Simulation summary

## zinc-blende AlP in F-43m
GGA-PBE results
Poisson's ratio (Hill average): 0.259
Vickers hardness (empirical estimate): 7.133 GPa
longitudinal speed of sound in a polycrystal: 7.940 km/s
transverse speed of sound in a polycrystal: 4.527 km/s
elastic Debye temperature: 544.0 K
experiment: Vickers hardness 9.4 GPa (zincblende), Debye temperature 687 K (300 K)

## 2H-copper indium oxide in P63/mmc
PBE0 results
calculated smallest direct gap: 3.186 eV

## Si3H in P-3m1, (0001) plane strained biaxially by -2%
DFT-LDA results
remark: without LO-TO splitting
top optical phonon: 2166 cm-1

## SrBrI, ultrathin sheet
HSEsol results
calculated band gap: 5.5 eV

## V2STe2 in P-6m2, alternating spin-up and spin-down (11-20) planes
GGA-PBEsol results
net moment: 0.0 μB/atom

## thorium titanate in C2/c, uniaxial [010] strain of +1%, laterally clamped
GGA-PBEsol results
lowest optical phonon at the zone centre (negative if imaginary): 76.71 cm⁻¹
mean electronic relative permittivity: 5.762
long-wavelength refractive index (mean over directions): 2.400

## SnSi3 in P3m1, in the unit cell of GeSi3
GFN1-xTB (tight binding) results
remark: without LO-TO splitting
top optical phonon: 503 cm-1

## LaSn3 in Pm-3m, on the lattice of LaPb3
rSCAN results
density of states within about 0.2 eV of the Fermi level: 0.631 states/eV per atom